Calculated properties

Crystal & Space group & Case & Method & D(E) averaged from about 0.2 eV below to about 0.2 eV above E$_F$ [states/eV per atom] & E(ε) − E(0) [meV per atom] & Average in-plane normal stress (+ tensile, − compressive) [GPa] \\
\hline
TiMo3CN3 & P3m1 & -1.6% biaxial strain in the (0001) plane & GGA-PBEsol & 0.287 & 12.30 & -12.73 \\